We ran optB88-vdW on Ta4WRu(110) surface in P4/mmm, No. 123 (d_slab = 9.0 Å) and found that its DOS within ~0.2 eV of EF is 0.848 states/eV per atom.

When a neutral Zr-on-Pt antisite in ZrPtS3Se in P3m1 (24-atom cell, from the pure elements) is calculated with rev-vdW-DF2, the defect formation enthalpy ΔHf is -2.50 eV.

When a neutral Nb-on-Rh antisite in NbRhCu4 in F-43m (24-atom cell) is calculated with r2SCAN, the DOS within ~0.4 eV of EF is 0.654 states/eV per atom.

We ran r2SCAN+rVV10 on Bi substituting for Mo (site 2 of 3) in Mo3S5Se in P3m1 (1 in 12) and found that its a-axis length is 3.264 Å, its lattice parameter c is 18.60 Å, its ⟨d⟩ from the doped site to its 6 NNs is 2.608 Å and its volumetric strain based on volume per atom is 3.462 %.

We ran HSE03 on Fe5PtPd3Ni in P4mm, No. 99 and found that its calculated VBM–CBM gap is 0.00 eV.

When Zr5In3 in Cmmm, No. 65 is calculated with HSE12, the DOS within ~0.4 eV of EF is 0.586 states/eV per atom, the GH is 48.05 GPa, the E_VRH is 124.0 GPa and the ν (Hill average) is 0.290.

We ran r2SCAN on Ni2MoGe3 in Pmc21, No. 26 and found that its a-axis length is 3.520 Å, its unit cell dimension b is 8.908 Å and its lattice parameter c is 5.371 Å.

When Zr8Al3In in Imm2 is calculated with r2SCAN, the V/N is 21.0 Å³/atom.

We ran PBEsol on Cl_B in Nb3Ru5B2 in P4/mbm, No. 127 (1 out of 8) and found that its DOS within ~0.4 eV of EF is 0.454 states/eV per atom.

When a two-dimensional structure of ZrV2Te6 in C2/m, No. 12 (thickness 1 layer) is calculated with optB88-vdW (remark: doubtful: the cells may differ in a second way, such as a distortion that only some of them made, so their differences needn't come from the stated change), the DOS within ~0.2 eV of EF is 0.546 states/eV per atom, the near-EF spin polarization is 65.08 % and the largest local spin magnetic moment μ_spin is 1.513 Bohr magnetons.

We ran PBEsol on Co substituting for Fe in L12 Fe3Pt in Pm-3m (1 in 24) and found that its a-axis length is 3.671 Å, its ⟨d⟩ from the doped site to its 12 NNs is 2.568 Å and its volumetric strain based on volume per atom is -0.175 %.

When the (110) surface of V5Cr3 in P4/mmm (10.2 Å film) is calculated with HSE06 (remark: doubtful: it includes the strain energy of another functional's geometry), the surface energy is 2.97 J/m2.

When the (110) surface of BaCaZn in P4/mmm (8.2 Å film) is calculated with HSE06 (remark: doubtful: it includes the strain energy of another functional's geometry), the surface energy is 0.42 J/m2.

When NiRh2S4 in Fd-3m, No. 227 is calculated with MACE-MPA-0 (machine-learned potential), the V/N is 16.4 Å³/atom.

When PdNi2Au3Sn6(10-10) surface in P-3m1, No. 164 (d_slab = 10.7 Å) is calculated with PET-OMat-S (machine-learned potential), the surface energy is 0.65 J/m2.

When a neutral Ge-on-Pt antisite (next to 3 Ge, 5 Pt and 2 Si) in Pt6Ge3Si in C2/m (30-atom cell) is calculated with r2SCAN, the average displacement of first-nearest-neighbor atoms away from the defect site is 0.027 Å and the maximum host-atom displacement is 0.279 Å.

When NiSb2 in Pa-3 is calculated with AM05, the DOS within ~0.4 eV of EF is 0.386 states/eV per atom.

We ran DSH on F_O (site 2 of 6) in Hf5ZrN4O6 in Cm, No. 8 (F doping level: 8.33%) (remark: doubtful) and found that its total spin magnetic moment of the cell is 0.000 Bohr magnetons and its largest local spin magnetic moment μ_spin is 0.000 Bohr magnetons.

When a neutral Zn vacancy in Zr3IrRhAuZn3 in P3 (27-atom cell, from the pure elements) is calculated with AM05 (remark: doubtful: it includes the strain energy of another functional's geometry), the defect formation enthalpy ΔHf is 1.89 eV.

We ran r2SCAN on the (010) surface of Ag2NiGaF8 in Cmmm (3.7 Å film) (remark: doubtful: the smearing may have much effect on the result) and found that its net magnetic moment μ is 0.08 μ_B/atom.

We ran BLYP+D3(BJ) on InGaP2(010) surface in Pmc21, No. 26 (d_slab = 13.9 Å) (remark: doubtful: it includes the strain energy of another functional's geometry) and found that its surface energy is 0.96 J/m2.

When Y2CuAgSe4 in Pm is calculated with WC (remark: doubtful: it includes the strain energy of another functional's geometry), the energy relative to the composition-weighted average of YCuSe2 and YAgSe2 in their P2/m forms is 7.980 meV per atom.

We ran DD-RSH-CAM on CsPbF3 in R3c and found that its calculated max. energy gap near EF is 6.340 eV and its calculated ε(lowest unoccupied) − ε(highest occupied) is 6.340 eV.

When TaV2Si6(001) surface in C222, No. 21 (d_slab = 12.8 Å) is calculated with r2SCAN+SOC, the surface energy is 2.28 J/m2.